[SCAN+rVV10] D022 NbPd₃: density of states within about 0.4 eV of the Fermi energy = 0.460 states/eV per atom
[DFT (r2SCAN)] TaNbCN (No. 156), neutral Nb vacancy (V_Nb) (site 3 of 3), supercell of 48 atoms: density of states within about 0.4 eV of the Fermi energy = 0.337 states/eV per atom
[BEEF-vdW] Au (Im-3m), Ti substituting for Au, 1 in 32: density of states within about 0.4 eV of the Fermi energy = 0.317 states/eV per atom
[DFT-PBEsol] Sr2IrAuIn4 (Amm2), neutral In-on-Au antisite, 32-atom cell: density of states within about 0.4 eV of the Fermi energy = 0.457 states/eV per atom
[hybrid DFT (HSE06)] MnWO4 (P-1): density of states within about 0.4 eV of the Fermi energy = 0.057 states/eV per atom, highest spin moment of any atom = 4.289 μB [expt.: MnWO4 (P2/c): ordered moment 4.42 μB (for Mn)]
[hybrid DFT (HSE06)] WRu₅Si₄ (No. 123), Pd atom occupying a Ru lattice site (Pd_Ru) (8-fold site), 10% Pd-doped: density of states within about 0.4 eV of the Fermi energy = 0.241 states/eV per atom
[BLYP] Cu3BiTe4 (Fmm2): density of states within about 0.4 eV of the Fermi energy = 0.537 states/eV per atom
[DFT (r2SCAN)] Mn₅FeGe₃ (No. 193), Co atom occupying a Mn lattice site (Co_Mn) (11-fold site), 1 of 20 replaced: density of states within about 0.4 eV of the Fermi energy = 0.563 states/eV per atom, spin polarisation in the vicinity of the Fermi level = -41.65 %, total magnetic moment per cell = 74.07 μB, highest spin moment of any atom = 3.589 μB
[hybrid DFT (HSE06)] In4HgSe3 (Pmn21), neutral Hg-on-In antisite (site 1 of 3), 32-atom cell: density of states within about 0.4 eV of the Fermi energy = 0.224 states/eV per atom
[DFT-PBEsol] cubic perovskite SrFeO₃ (No. 221), Zr atom occupying a Sr lattice site (Zr_Sr), 1 of 7 replaced: density of states within about 0.4 eV of the Fermi energy = 0.338 states/eV per atom, spin polarisation in the vicinity of the Fermi level = -46.69 %, total magnetic moment per cell = 22.25 μB, highest spin moment of any atom = 2.641 μB
[hybrid DFT (HSE06)] Zr₃V₂Ge₃ (No. 193): density of states within about 0.4 eV of the Fermi energy = 0.437 states/eV per atom
[optB86b-vdW] InAl₅P₃As₃ (No. 156), neutral P antisite on the As site (P_As) (site 1 of 3), supercell of 36 atoms: density of states within about 0.4 eV of the Fermi energy = 0.252 states/eV per atom
[DFT (r2SCAN)] Au9CuIn2 (P4/mmm), Ni substituting for Au (site 3 of 4), 1 in 18: density of states within about 0.4 eV of the Fermi energy = 0.330 states/eV per atom
[hybrid DFT (HSE06)] Au₃Cu₂Zn₃ (No. 189), Pd atom occupying an Au lattice site (Pd_Au), 1 of 9 replaced: density of states within about 0.4 eV of the Fermi energy = 0.260 states/eV per atom
[hybrid DFT (HSE06)] Ti₃Ni₄ (No. 148): density of states within about 0.4 eV of the Fermi energy = 0.498 states/eV per atom
[r2SCAN+rVV10] NbIr3 (Pm-3m), Ru substituting for Nb, 1 in 8: density of states within about 0.4 eV of the Fermi energy = 0.530 states/eV per atom